Crystal & Space group & Case & Method & Remark & Result \\
\hline
Pd-Zn compound Pd$_3$Zn & Pm$\bar{3}$m & +1.5% isotropic strain within the (001) plane & r2SCAN & - & volume 15 Å³ per atom \\
ordered CsCdBr$_{0.5}$Cl$_{2.5}$ & Cm & - & LDA & doubtful: it includes the strain energy of another functional's geometry & formation energy -1.6 eV per atom \\
CsGeSbI$_6$ & P312 & at p = 2 GPa & PBE0 & - & calculated band gap 3.5 eV \\
SrRh2Sn2 & I4/mmm & on the lattice of SrAg2Sn2 & LDA & - & density of states within about 0.2 eV of the Fermi level 0.785 states/eV per atom \\
Mg$_3$SeS$_2$ & Cmcm & - & r2SCAN+D4 & - & highest zone-centre vibration of the computed cell 407.3 cm⁻¹; energy of mixing from MgSe and MgS in the P63/mmc structure 10.14 meV/atom \\
ordered AlAs$_{0.5}$Sb$_{0.5}$ & P$\bar{4}$m2 & -0.5% [110] uniaxial strain & r2SCAN & - & lattice constant a 4.185 Å; lattice constant c 5.945 Å; density 3.997 g/cm³; mean distance to the nearest neighbour 2.535 Å; shortest distance from As to its first shell of neighbours 2.502 Å; longest distance from As to its first shell of neighbours 2.502 Å \\
BeAg2GeO4 & I-4, #82 & - & DD-r2SCANH & - & calculated smallest direct gap 3.409 eV \\
FeCo2Pd & P4mm & - & r2SCAN & doubtful: it relaxed to a cell whose proportions differ from the given one's by over 8% & elastic constant C12 97.18 GPa; elastic constant C13 179.4 GPa; elastic constant C33 236.9 GPa; elastic constant C44 100.5 GPa; largest spin moment on one atom 3.195 μB; Poisson's ratio (Hill average) 0.341 \\